Calculated properties

Compound, Space group, Case, Theory, Remark, Result
ordered Ga0.5Al0.5Sb, #115, "Br replacing Sb (Br_Sb), alloy with an ordered atomic arrangement", DFT-HSE06, a further charge may be stable, q_max (stable charge states) 2 e; lowest value of q among the stable charge states 0.00 e
"F-adsorbed Si(111) (θ = 1.3 F/nm², clean starting surface: 2×2 with adatoms and rest atoms)", -, "reaction HF(g) → F(surface) + 1/2 H2(g), 1.53 nm² slab cell", rev-vdW-DF2//r2SCAN+rVV10, r2SCAN+rVV10 missed its lab check on metals, average reaction energy from zero to this coverage -1.82 eV
product complex of the gas-phase protolysis Ta((CH3)3CN)(N(CH3)2)3 + CH3CH(CH3)OH → Ta(CH3CH(CH3)O)((CH3)3CN)(N(CH3)2)2 + HN(CH3)2, -, in the singlet electronic state, ωB97X-D3(BJ), -, r(H–N) for the bond made in the reaction 1.02 Å; hydrogen-nitrogen bond order from Mayer analysis for the bond that the reaction forms 0.95
"bare θ-TaN(0001), ending in Ta", -, "ordered monolayer of the thiol C12H26S (R-SH → RS* + ½ H2, R = dodecyl), 3.84 molecules per nm², 2 per cell", optB88-vdW on rev-vdW-DF2 geometries, this kind of calculation missed its lab check; such changes were mostly too negative; noisy by about 0.05 eV, work function change upon coating -1.87 eV
shorted capacitor of wurtzite Al0.67Sc0.33N (0001) on Mo(110) and under Ti-ended TiN(111), -, "8 cation planes thick, ordered alloy with zigzag chains of the rarer cation, bcc Mo and rock-salt TiN strained to fit the film, abrupt single-domain model, polarized toward the top interface", r2SCAN+rVV10, the same calculation in HSE06 missed its lab check; the top electrode is strained by up to 5.6%, electron Schottky barrier height with polarization pointing away from the interface 1.11 eV; conduction-band offset from the electrode Fermi level (P toward the interface) 1.79 eV; Schottky barrier for holes ΦBp (P away from the contact) 2.29 eV; p-type SBH (polarization into the interface) 1.61 eV
gas-phase dissociation RhCp(vtms)(CO)⁺ → RhCp(CO)⁺ + SiMe3(vinyl), -, vtms: vinyltrimethylsilane, ωB97M-V//ωB97X-D3(BJ), not checked against measurements, ΔE_diss(0 K) 1.95 eV
amorphous Ga-Zn oxide (Ga:Zn = 1:1), -, "O atom (bonded to 1 Ga and 2 Zn; 2.69 Å from the defect) at an O vacancy holding one H (charge -1; as H on metal; the missing O was bonded to 2 Ga and 1 Zn; nearest metals Ga at 1.4 Å, Ga at 2.0 Å, Zn at 2.0 Å, Ga at 3.3 Å and Ga at 3.5 Å)", HSE06 on r2SCAN geometries, such values missed their lab check; a learned potential made the glass; metals trap two of the electrons; includes a lasting rearrangement of the glass, ¹⁷O quadrupolar coupling constant C_Q 4.83 MHz
Gd-doped polar orthorhombic HfO2 (Pca2₁) with Gd on 12.5% of cation sites and charge-compensating vacancies on 3.12% of O sites, -, "uniform switching through the tetragonal structure, (001) film, ε_biax = -2%, one quasirandom Hf28Gd4O62 cell", r2SCAN+rVV10, -, mean anion–cation relative displacement 0.422 Å; effective charge of an anion over its travel -2.06 e
gaseous iBu, -, name: isobutyl radical, G0W0@ωB97X-D3(BJ)//ωB97X-D3(BJ), not checked against measurements, "electron binding energy of occupied level 7, numbered downward from the highest with degenerate levels taken together 15.2 eV; electron binding energy of occupied level 8, numbered downward from the highest with degenerate levels taken together 15.6 eV; electron binding energy of occupied level 9, numbered downward from the highest with degenerate levels taken together 15.9 eV; electron binding energy of occupied level 10, numbered downward from the highest with degenerate levels taken together 18.6 eV; electron binding energy of occupied level 11, numbered downward from the highest with degenerate levels taken together 18.9 eV; electron binding energy of occupied level 12, numbered downward from the highest with degenerate levels taken together 21.4 eV"
θ-alumina, #12, "Si replacing Al paired with Mg replacing Al (Si_Al–Mg_Al), charge -1, spin 1/2, on the Al site with 4 O at a mean 1.77 Å and the Al site with 6 O at a mean 1.93 Å, about C1 symmetry, nucleus: Al with 6 O at 1.82 to 2.05 Å, 3.31 Å from the atom with the most spin", DD-PBE0 on HSE06 geometries, this charge is never the stable one, e²qQ/h of ²⁷Al 2.54 MHz; ∫(ρ↑ − ρ↓) dV over the atom's Voronoi cell 0.016 electrons
amorphous oxide of Ga and Zn in the atomic ratio 1:5, -, "O atom (neighbours Zn at 1.95 Å (which has 4 O), Zn at 1.97 Å (4 O), Zn at 2.00 Å (4 O), Zn at 2.14 Å (4 O)), quenched sample no. 5, free of defects, convolved with a 1 eV broadening function, energies calibrated on the observed peak of ZnO", r2SCAN with a full core hole, such values missed their lab check; a learned potential made the glass, O K-edge XANES onset energy at σ = 0.25 Mb 531.86 eV; O K-edge absorption centroid position in the 528–548 eV window 538.55 eV; oxygen K-edge absorption peak energy (1st of 4 peaks) 533.8 eV; energy of the 2nd of 4 peaks in the O K-edge XANES 537.6 eV; O K-edge XAS peak energy E_peak (3rd of 4) 541.1 eV; energy position of peak 4 of 4 in the O K-edge X-ray absorption near-edge structure 543.1 eV
HI adsorbed on Mo(321) precovered with 5.4 I per nm², -, 1.11 nm² cell, rev-vdW-DF2, this method missed its lab check on clean surfaces, Ead (negative = bound) -0.26 eV
amorphous SiO2 with 4.1 OH per nm², -, "W atom (in a molecule with no bond to the surface; bonded to 6 Cl) of intact adsorbed WCl6, coverage 0.69 per nm²", r2SCAN ΔSCF on r2SCAN+rVV10 geometries, "not checked against measurements; one small patch, and a learned potential made the glass; the surface is metastable, as it has a lower form; less sure for a transition metal in a compound", initial-state contribution to the W 4f7/2 core-level shift relative to W bonded to 6 Cl in gas-phase WCl6 0.26 eV
interstitial O near the interface of Hf0.5Zr0.5O2/SiO2 on Si(001), -, "0.1 Å from interface 4 into the Si, lower (001) Si face in contact with SiO2, 2×Si bonds for Q = 0, 2×Si bonds for Q = -2", DFT-HSE06, one site in one model; the defect moves or rebonds away from this site; this method missed its lab check, "Fermi contact coupling of 29Si at the atom carrying the most spin, charge state -1 -276.9 MHz"
the reaction MoO2Br2* + SiH3* → MoO2Br* + SiH3Br* on Si-terminated Mo5Si3(110), -, -, rev-vdW-DF2, this method puts whole depositions too far uphill, reaction energy with each species adsorbed separately 0.24 eV
monoclinic HfO2, P21/c, "Sr on Hf's site next to interstitial H, charge 0, spin 1/2, about C1 symmetry, nucleus: Hf with 7 O at 2.04 to 2.23 Å, 3.06 Å from the atom with the most spin", DFT-HSE06, this charge is never the stable one, ∫(ρ↑ − ρ↓) dV over the atom's Voronoi cell -0.004 electrons; Nd↑ − Nd↓ in the atom's PAW sphere -0.003 electrons
Si0.5Ge0.5(100)-(2×1) with one F per dimer atom, -, "etch step (*Ge)GeF3 + *Ge-F → *Ge + *Ge + GeF4(g) (GeF4 leaving, with a neighbour's F; once the site has reacted with 2 F2), 1.22 nm² slab cell", r2SCAN+rVV10, this method missed its lab check on desorption; one random arrangement of the alloy, ΔE to the separated products 1.66 eV; desorption energy of the gaseous reaction product 0.53 eV
monoclinic zirconia, #14, "H at an interstitial site paired with Cl replacing O (H_i–Cl_O), charge -1, spin 1/2, on the O site with 3 Zr at a mean 2.09 Å, about C1 symmetry, nucleus: O with 4 Zr at 2.12 to 2.27 Å, 2.12 Å from the atom with the most spin", DFT-HSE06, -, ¹⁷O hyperfine coupling (Axx + Ayy + Azz)/3 1.44 MHz; anisotropic part b of the ¹⁷O hyperfine interaction (A∥ = a_iso + 2b) -6.18 MHz; ¹⁷O quadrupole coupling constant -0.46 MHz; EFG asymmetry parameter η 0.58; ∫(ρ↑ − ρ↓) dV over the atom's Voronoi cell 0.063 electrons; p-orbital spin population in the atom's PAW sphere 0.015 electrons
the reaction CH3CH(CH3)OH* → CH3C(CH3)OH* + H* on Ru(0001) precovered with 2.9 CH2CHCH2 per nm², -, 1.02 nm² cell, rev-vdW-DF2, this method missed its lab check on clean surfaces' barriers; any barrier to entering the layer is left out, apparent activation energy relative to the gas-phase reactant 0.29 eV
otherwise H-terminated 4H-SiC(11-20), -, "reaction CH3Cl(g) → CH3* + Cl* (dissociative adsorption; CH3 goes to the C atom and Cl to the Si atom) at two bonded surface atoms (bare Si and bare C), A_cell = 1.07 nm²", rev-vdW-DF2//r2SCAN+rVV10, not checked against measurements, adsorption energy prior to reaction (negative values indicate binding) -0.66 eV; E(product) − E(separated reactants) -3.40 eV
solid In2(C12H27O4Si)2(Me)4 (C12H27O4Si has SMILES CC(C)(C)O[Si]([O-])(OC(C)(C)C)OC(C)(C)C), -, "molecular crystal, space group Pnn2, 2 formula units per primitive cell, hypothetical packing copied from the Al analogue", rev-vdW-DF2, "the real compound may be bridged, and far less volatile", "dens. 1.381 g/cm³; minimum lattice parameter, min(a, b, c) 9.231 Å; second-smallest lattice parameter, median(a, b, c) 14.471 Å; longest lattice parameter 14.704 Å"
Ge vacancy near the SiO2/strained Si0.5Ge0.5(001) interface (in-plane lattice parameter of Si), -, "Si0.5Ge0.5 side of interface 2, d = 9.1 Å, NN = 2 Ge + 2 Si", DFT-HSE06, one site in one model; a nearby site is lower; a lower state of another sort isn't counted; not converged with the cell's size; this method missed its lab check, "effective electron correlation energy, U_eff, of the defect in charge state -1 0.35 eV; effective electron correlation energy, U_eff, of the defect in charge state -2 0.50 eV; effective electron correlation energy, U_eff, of the defect in charge state -3 0.29 eV"
pristine β-Ga2O3(010), -, "surface Ga atom (bonded to 3 O, and to C of the adsorbate; 0.1 Å above the adsorbate-free surface's top heavy atom) beside reacted GaMe3 (split into C2H6Ga (on O) and CH3 (on Ga)), 0.73 nm⁻² coverage", HSE06 ΔSCF on r2SCAN+rVV10 geometries, "its lab check passed, but had no case like this; the surface is metastable, as it has a lower form; its calibration, in a metal, may not carry over; other products may be lower", binding energy Eb of the gallium 2p3/2 level with respect to the vacuum level of the surface without adsorbates (calibrated to one measured line) 1122.68 eV
diniobium nitride (Nb2N), #162, Si interstitial migration, RPBE on r2SCAN geometries, not checked against measurements, "energy of the true interstitial relative to the lowest-energy configuration, in which it occupies a host site 0.62 eV"
Ir(acac)(CO)2* → Ir(CH3C(O)CC(CH3)O)(CO)2* + H* on Ir(211) with 7.7 preadsorbed CO per nm², -, "1.82 nm² cell, acac: acetylacetonate", optB88-vdW//rev-vdW-DF2, "the same calculation in rev-vdW-DF2 missed its lab check on clean surfaces' barriers; an adsorbed state may be short-lived; it may split as it lands; the barrier may be far too high, as the path may not begin at the reactant's lowest pose", energy barrier for the surface reaction from the adsorbed initial state 0.76 eV
interstitial H in amorphous In-Ga-Zn oxide (In:Ga:Zn = 1:2:1), -, 171-atom sample no. 6, HSE06 + transition-state theory with r2SCAN prefactors, "a learned potential made the glass; the activation energy is too high, to judge by measurements", "log10 of the defect diffusion coefficient in cm²/s at 200 °C, with the Fermi level at the CBM and trapping at charge -1 -11.5"
β-Si3N4(0001) covered with NH2 (6.0 nm⁻²) and NH (6.0 nm⁻²), -, "band of the antisymmetric C-H stretch of CH3 bonded to C (4 modes per cell) at the reacting site after the step Ru(dmbd)(CO)3 → Ru(dmbd)(CO)2* + CO (dmbd = 2,3-dimethylbutadiene), 1.5 nm² per periodic cell", r2SCAN+rVV10, not checked against measurements; the product may have lower forms, "integrated IR absorption intensity per cell, polarised along the surface normal 13 km/mol"
"Al,W-codoped polar orthorhombic ZrO2 (Pca2₁) with 6.25% Al and 3.12% W on the cation sites", -, "0 GPa, one Zr29Al2WO64 quasirandom supercell, spatially uniform +P to −P switching, tetragonal pathway", HSE06 on r2SCAN+rVV10 geometries, not checked against measurements; the tetragonal structure is distorted, ΔEsw (switching barrier) 24.7 meV per formula unit
"fluorinated monoclinic ZrO2(-111), with 18.0 F per nm²", -, "top Zr atom (originally bonded to 6 F; already out on the surface, 6.4 Å from its lattice site) carrying 1 HCOO (the surface has 1 F fewer), in a rebuilt form of the surface, 1.33 nm² cell", r2SCAN+rVV10, "includes a rearrangement of the surface; the surface has many rebuilt forms, and lower ones may exist; the surface is metastable, as it has a lower form", "Bader atomic charge of Zr 2.82 e; total ligand charge by Bader partitioning -0.65 e; Δz of the Zr atom (positive outward) -1.49 Å; shortest Zr-surface bond distance, d_min 2.07 Å; number of surface atoms still bonded to the Zr atom 4"
niobium arsenide (NbAs), #109, "freestanding 2.95-nm-thick (001)-oriented thin film, 20 atomic layers thick, inequivalent surfaces, Nb-terminated top covered by an ordered hydrogen overlayer at 8.3 atoms nm⁻², T = 300 K, current ∥ the less conductive in-plane ⟨100⟩ axis", RPBE on rescaled r2SCAN geometries, not checked against measurements; functionals differ widely on its moments, width-normalised ballistic conductance for a chemical potential shift of -0.2 eV 11.0 G₀/nm; width-normalised ballistic conductance for a chemical potential shift of -0.1 eV 9.56 G₀/nm; width-normalised ballistic conductance for a chemical potential shift of +0.1 eV 4.57 G₀/nm; width-normalised ballistic conductance for a chemical potential shift of +0.2 eV 4.47 G₀/nm
amorphous indium gallium zinc oxide with an atomic ratio of In:Ga:Zn = 4:1:1, -, "O atom (bonded to 1 In and 2 Zn; 3.06 Å from the defect) at interstitial H (charge -1; as H on metal; nearest metals Ga at 1.6 Å, Zn at 1.8 Å, In at 2.5 Å, Zn at 2.7 Å and Ga at 3.1 Å)", DFT-r2SCAN, "not checked against measurements; a learned potential made the glass; usually not the lowest form at this charge; includes a lasting rearrangement of the glass; without the cell's charged background, about 0.2 eV higher per unit of positive charge; with the core hole its sign may differ", "initial-state O 1s core-level binding energy shift relative to the O average in the defect-free film -0.52 eV; O 1s binding energy shift without final-state effects, relative to the same atom in the absence of the defect 0.12 eV"
protonolysis reaction ZrCl4(g) + HBr(g) → ZrBrCl3(g) + HCl(g), -, -, transition-state theory with Eckart tunneling on PBE0-D3(BJ)//ωB97X-D3(BJ), the same calculation in ωB97M-V missed its lab check on rates, log₁₀ of the second-order rate constant (cm³ molecule⁻¹ s⁻¹) in the infinite-pressure limit at 100 °C -14.8; log₁₀ of the second-order rate constant (cm³ molecule⁻¹ s⁻¹) in the infinite-pressure limit at 200 °C -14.3; log₁₀ of the second-order rate constant (cm³ molecule⁻¹ s⁻¹) in the infinite-pressure limit at 300 °C -14.0; log₁₀ of the second-order rate constant (cm³ molecule⁻¹ s⁻¹) in the infinite-pressure limit at 400 °C -13.7